## Sr2NiTeO6 (space group I4/m)
DFT (r2SCAN) results
remark: not the ground state
largest spin moment on one atom: 1.696 μB

## Ni2Sn3, thin film exposing the (0001) face, about 11 Å thick, with Co for the outermost Ni
DFT (PBEsol) results
mean distance to the nearest neighbour: 2.478 Å
height between the outermost atoms: 10.13 Å
distance from a replaced site to the nearest atom of the rest of the film: 2.294 Å

## YZr5N6 (010) (space group C2/m), 14.6 Å film
DFT-LDA results
computed band gap: 0.00 eV

## MnPbTeO6 (space group P312)
r2SCAN+rVV10 results
remark: not the ground state; doubtful
electron effective mass: 0.91 m_e

## RbCl2F (space group Cm), O incorporated on the F sublattice, 1 in 9
hybrid DFT (HSE06) results
remark: doubtful
computed widest gap near the Fermi level: 2.046 eV

## Li2PdBr6 (space group P-31m), two-dimensional structure, 3 layers
vdW-DF2 results
electron affinity: 6.49 eV

## Ba3SiO5 (space group I4/mcm)
HISS results
computed widest gap near the Fermi level: 5.673 eV
computed gap between filled and empty levels: 5.673 eV

## Au2SnBi2 (space group P-1), Cd incorporated on the Au sublattice (7-fold site), 1 in 12
DFT (r2SCAN) results
remark: doubtful: it includes the strain energy of another functional's geometry
substitution energy: 0.74 eV

## Nb5Mn (space group P4/mmm), neutral Mn vacancy, 24-atom cell
DFT (PBEsol) results
density of states within about 0.4 eV of the Fermi level: 1.095 states/eV per atom

## Al4AsSb3 (space group P3m1)
EV93 results
electron effective mass: 0.15 m_e

## ordered In0.5Ga0.5F3 (space group P-31c), neutral F vacancy, 48-atom cell, from the pure elements
r2SCAN+D3(BJ) results
formation energy: 5.73 eV

## FePdAl2 (space group P4/mmm), Zn incorporated on the Al sublattice, 1 in 16
PET-MAD-S 1.6 (machine-learned potential) results
substitution energy: 1.23 eV

## In2Al2P3As (space group Fmm2), neutral As-on-In antisite, 32-atom cell
r2SCAN+SOC results
computed widest gap near the Fermi level: 0.514 eV
computed gap between filled and empty levels: 0.514 eV

## ScPd6Sb (space group P4/mmm), As incorporated on the Sb sublattice, 1 in 4
DFT (r2SCAN) results
substitution energy: 0.93 eV

## CrRh2 (space group I41/amd), (001) surface, 22.6 Å film
DFT (r2SCAN) results
remark: doubtful
density of states within about 0.2 eV of the Fermi level: 0.929 states/eV per atom
spin polarisation near the Fermi level: 38.94 %
largest spin moment on one atom: 3.395 μB

## Mg2Sc3Pd4 (space group P-3m1), (0001) surface, 8.7 Å film
hybrid DFT (HSE06) results
work function: 2.87 eV